Computed values

Compound	Case	Method	Remark	Result
adsorption structure of C$_{2}$H$_{6}$ on bare, non-hydroxylated β-Si$_{3}$N$_{4}$(0001)	coverage 0.67 per nm², reacted: split into C2H5 (on Si) and H (on N), 1 C-H bond opened	ωB97M-V//r²SCAN+rVV10	not checked against measurements; the surface is metastable, as it has a lower form; other products may be lower	energy of reactive adsorption from the gas phase, negative for exothermic adsorption -2.08 eV
a-Ga-Zn-O (cation ratio Ga:Zn = 5:1)	O atom (of a hydroxyl; neighbours Ga at 1.83 Å (which has 4 O), Ga at 2.06 Å (5 O); H at 0.973 Å; 0.97 Å from the defect) at interstitial H (charge +1; as a hydroxyl; nearest metals Ga at 2.4 Å, Zn at 2.6 Å, Ga at 2.6 Å, Zn at 3.1 Å and Ga at 3.1 Å)	r²SCAN with a full core hole	such values missed their lab check; a learned potential made the glass; includes a lasting rearrangement of the glass	defect-induced shift of the same atom's O K-edge onset 1.44 eV; shift of the intensity-weighted mean energy of the O K-edge absorption vs. the same atom with the defect absent 1.05 eV
germanium (100) surface (2×1) whose dimers each carry one hydrogen atom and one OH group, with all the groups on the same side of the row	C atom (in C9H17N2Zr; bonded to H, 2 C and Zr; one of 5 alike) of the adsorbed product of the step O-H* + ZrCp(NMe2)3 → O-Zr(C5H5)(NMe2)2* + HNMe2, coverage 0.78 × 10¹⁴ cm⁻²	HSE06 ΔSCF on r²SCAN+rVV10 geometries	not checked against measurements; the product may have lower forms	ΔE$_{B}$(C 1s) relative to C(H, 2 C, Zr) in gaseous ZrCp(NMe2)3 -0.46 eV
pseudomorphic Si0.5Ge0.5 on Si(001)	Ge atom (bonded to 4 Si at 2.40 to 2.60 Å; 3.6 Å from the defect's centre; 0.9 Å into the Si0.5Ge0.5 from the interface) at a Si vacancy (charge -2; 3.5 Å into the Si0.5Ge0.5 from the interface) in a stack	HSE06 ΔSCF	atoms' shifts narrowly missed their lab check; one small model of the interface	Ge 2p BE shift vs. the same atom without the defect -0.84 eV
an O vacancy near the interface of HfO2 on Ga-terminated GaAs(001)	1.1 Å into the amorphous HfO2 from interface 2, the lower cation-terminated (001) face of GaAs against HfO2, at a site bonded to 1 Ga + 2 Hf, Fermi level at the VBM of GaAs, against O2 molecules	HISS	one site in one model; not checked against measurements	E$_{form}$(q = +1) 4.98 eV; E$_{form}$(q = 0) 5.44 eV
metal-insulator-metal structure with Pt(111) electrodes and an amorphous SiO$_{2}$ dielectric	model's 36 Si atoms bonded to four O in the amorphous SiO2 in a stack	PBEsol on r²SCAN geometries	atoms' shifts narrowly missed their lab check; one small model of the interface; the stack has a lower, rebuilt form; the shift's zero is unsure by a few tenths of an eV; the frozen core made Si's shifts 12% too large in test molecules	average initial-state Si 2p core-level shift relative to the mean line in amorphous SiO$_{2}$ 3 to 5.5 Å from the metal -0.01 eV; minimum initial-state Si 2p core-level shift relative to the mean line in amorphous SiO$_{2}$ 3 to 5.5 Å from the metal -0.59 eV; highest silicon 2p core-level binding-energy shift (initial state) from the average over the amorphous SiO$_{2}$ region 3 to 5.5 Å from the metal 0.27 eV
wurtzite AlN	complex formed by Zr on the Al site and a native N interstitial (Zr$_{Al}$–N$_{i}$), charge +1, spin 1/2, about C1 symmetry, nucleus: Al with 4 N at 1.86 to 1.91 Å, 2.42 Å from the atom with the most spin	r²SCAN on HSE06 geometries	the isotropic part lacks core polarization	isotropic ²⁷Al HFCC 40.0 MHz; ²⁷Al anisotropic hyperfine constant b (A∥ = a + 2b) 5.32 MHz
dissociation of adsorbed CH$_{3}$C(O)CHCCH$_{2}$ to adsorbed CH$_{3}$C(O)CHCCH and H on Sc/Si-terminated ScSi(010) (unit cell with c < a < b)	-	r²SCAN+rVV10//rev-vdW-DF2	not checked against measurements	ΔE$_{rxn}$ (species adsorbed separately) -0.02 eV
Ga-on-As substitution close to the Al$_{2}$O$_{3}$/In$_{0.5}$Ga$_{0.5}$As(001) interface, In$_{0.5}$Ga$_{0.5}$As cation-terminated	interface 2: lower cation-terminated In$_{0.5}$Ga$_{0.5}$As(001) against Al$_{2}$O$_{3}$, depth in In$_{0.5}$Ga$_{0.5}$As: 0.7 Å, nearest neighbors of site: 2 Ga + 2 In	hybrid DFT (HSE06)	one site in one model; includes a wider rearrangement of the stack; the defect moves or rebonds away from this site; not converged with the cell's size; this method missed its lab check	effective electron correlation energy, U_eff, of the defect in charge state +1 -0.24 eV
the aqueous cleavage of the W-O bond of WO2(OH)-OWO2OH (a cluster model of WO3) by HF2⁻	2 further explicit waters, etchant at 1 mol/L, a path on which the metal first binds the new group	r²SCAN-D4/SMD//B3LYP-D4	this method missed its lab check; the change with temperature is unreliable; rough, as its top isn't a saddle; the metal has fewer neighbors than in many solids, so may react far more easily than its film; the metal may hold too few waters; ωB97M-V's barriers on metals are below measured ones; forms with a further bridge, which can be much lower, were left out	base-10 logarithm of the per-bond Eyring rate in s⁻¹ at 80 °C and an etchant concentration of 1 mol L⁻¹ 7.1
OH-terminated anatase TiO$_{2}$(001) (4.7 terminal OH nm⁻²)	C atom (bonded to 3 H and C) of intact adsorbed Si(nPr)(OMe)3, coverage 0.78 × 10¹⁴ cm⁻²	r²SCAN ΔSCF on r²SCAN+rVV10 geometries	its lab check passed, but had no case like this; the real surface's full reconstruction is left out	C 1s core ionization energy (relative to the vacuum level of the surface with no adsorbate, calibrated using one experimental peak) 290.19 eV
Si(110), with one H on each top Si atom	one impact of a neutral 25 eV Ar atom, incident along the normal, aimed at a point 0.1 Å from the highest Si atom, on a line that passes 0.91 Å from H 1.2 Å above the top and 0.10 Å from Si at the top, slab at 0 K, at the moment of the greatest force on the projectile	r²SCAN+rVV10 on r²SCAN geometries	not checked against measurements; one trajectory, not a mean	potential energy relative to the slab at rest and the projectile at infinity 12.53 eV
low-density amorphous structure of InGaZnO$_{4}$ at 5.24 grams per cubic centimetre	metal with a share of the trapped electrons at interstitial H (charge -1; with two electrons trapped on metals)	r²SCAN ΔSCF	not checked against measurements; a learned potential made the glass; without the cell's charged background, about 0.2 eV higher per unit of positive charge; some sites may ionize in a larger cell; some sites aren't minima in HSE06; most sites include a lasting rearrangement of the glass; most sites are probably less stable than at charge +1	mean In 3d core-level binding-energy shift over 37 In sites (relative to the In mean in the defect-free film) -0.38 eV; lowest In 3d binding energy shift among 37 In sites with respect to the In average in the defect-free film -1.25 eV; In 3d BE shift vs. the defect-free film's In mean (highest of 37 sites occupied by In) 0.40 eV; average In 3d binding energy shift of the 14 In atoms coordinated by 4 O, with respect to the In average in the defect-free film -0.40 eV
hydroxylated α-Al$_{2}$O$_{3}$(0001) (15.3 bridging OH/nm²)	those unreacted O-H bonds that were held in place (19 per cell) around the step O-MoCl4* + H2O → O-MoCl3(OH)* + HCl (earlier: MoCl5 binds at O-H and loses Cl as HCl), in-plane cell area of 1.4 nm²	finite-field PBEsol	not checked against measurements; the product may have lower forms; each bond is taken as a local mode	sum of the infrared intensities of their stretching vibrations after the step, for light polarized along the surface normal 316 km/mol
Pd diffusion along the Σ5 (310)[001] symmetric tilt grain boundary in fcc Cu	-	RPBE	the same calculation in r2SCAN missed its lab check	segregation energy referenced to the solute's lowest-energy site in bulk Cu (negative values favor segregation) -0.34 eV
uncovered (110) surface of GeO$_{2}$ with the rutile structure	ordered monolayer of the amine C6H7N (R-NH2 → RNH2*, R = phenyl), grafting density 3.74 molecules/nm², 2 per simulation cell	rev-vdW-DF2	this kind of calculation missed its lab check; sensitive to the slab's thickness; not every molecule is bonded to the surface	SAM thickness (uncoated surface's top atom to molecules' top atom, H atoms excluded) 4.0 Å
V-doped SiGe (F-43m, 7.3×10²⁰ cm⁻³, 3.12% of Ge sites substituted)	ordered alloy, periodically repeated neutral dopants, lattice constants fixed at the undoped r2SCAN values, no SOC	HSE06 on r²SCAN geometries	this method missed its lab check	hole optical effective mass 0.436 m0; plasma energy E$_{p}$ without background dielectric screening 1.52 eV
excess boron atom in a-WSi$_{2}$	in one cell, at the highest saddle of the easiest endless path, with nearby atoms Si 1.96, W 2.08, W 2.13, W 2.18 Å away	DFT (r2SCAN)	a learned potential made the glass	lowest (imaginary) vibrational frequency of B in the frozen host, of three modes 205 cm^-1; B local vibrational mode (LVM) frequency (middle of three, fixed host) 628 cm^-1; vibration frequency of the stiffest of the three boron modes in a static host 799 cm^-1
amorphous In-Ga oxide (In:Ga = 2:1)	O atom (bonded to 1 In and 2 Ga; 2.62 Å from the defect) at an O vacancy holding two H (charge 0; as two H on metals; the missing O was bonded to 1 In and 2 Ga; nearest metals Ga at 2.0 Å, Ga at 2.1 Å, In at 2.4 Å, In at 2.9 Å and Ga at 3.6 Å)	DFT (r2SCAN)	not checked against measurements; a learned potential made the glass; with the core hole its sign may differ	initial-state O 1s binding energy relative to the average for oxygen in the defect-free film 0.61 eV; O 1s binding energy shift in the initial-state approximation, relative to the same atom without the defect 0.07 eV
the aqueous cleavage of the Hf-N bond of HfF3-NH2 (a cluster model of the oxidised surface of a nitride of Hf) by F⁻	3 further explicit waters, etchant at 1 mol/L, a path on which the metal first binds the new group	PBE0-D3(BJ)/SMD//B3LYP-D4	this method missed its lab check; the change with temperature is unreliable; the metal has fewer neighbors than in many solids, so may react far more easily than its film; the metal may hold too few waters; ωB97M-V's barriers on metals are below measured ones	base-10 logarithm of the per-bond Eyring rate in s⁻¹ at 80 °C and an etchant concentration of 1 mol L⁻¹ 4.5
4H-SiC	Ta on the Si site (Ta$_{Si}$), 4H polytype, charge 0, spin 1/2, on the quasi-cubic site of Si, about C1 symmetry, nucleus: Si with 4 C at 1.87 to 1.91 Å, 2.99 Å from the atom with the most spin	r²SCAN on HSE06 geometries	not fully relaxed; rough, as it's sensitive to the k-mesh; the isotropic part lacks core polarization	²⁹Si Fermi contact term -33.2 MHz; anisotropic ²⁹Si hyperfine constant b (A∥ = a + 2b) -0.93 MHz
the gas-phase reaction Mo(thd)3 + NH3 → Mo(NH2)(thd)2 + Hthd	thd: 2,2,6,6-tetramethyl-3,5-heptanedionato	PBE0-D3(BJ)//ωB97M-V	not checked against measurements; a lower saddle may have been missed; the barrier from the reactants' complex may be much higher	apparent enthalpy barrier of the single step at 298 K, relative to infinitely separated reactants 173.5 kJ/mol
amorphous Ga-Zn oxide (Ga:Zn = 1:1)	Zn atom (bonded to 4 O; 2.64 Å from the defect) at interstitial H (charge +1; as a hydroxyl; nearest metals Zn at 2.3 Å, Ga at 2.6 Å, Ga at 2.6 Å, Zn at 2.6 Å and Zn at 2.7 Å)	HSE06 on r²SCAN geometries	such values missed their lab check; a learned potential made the glass	⁶⁷Zn NQCC (C_Q) 26.3 MHz
amorphous Ga-Zn oxide (Ga:Zn = 1:2)	O atom (neighbours Zn at 1.83 Å (which has 3 O), Zn at 1.90 Å (4 O), Zn at 1.98 Å (4 O); 2.98 Å from the defect) at an O vacancy (charge +2; the missing O was bonded to 4 Zn; nearest metals Zn at 1.9 Å, Zn at 2.1 Å, Zn at 2.4 Å, Zn at 3.0 Å and Zn at 3.3 Å)	r²SCAN with a full core hole	such values missed their lab check; a learned potential made the glass	defect-induced shift of the same atom's O K-edge onset -0.58 eV; shift of the intensity-weighted mean energy of the O K-edge absorption vs. the same atom with the defect absent -0.02 eV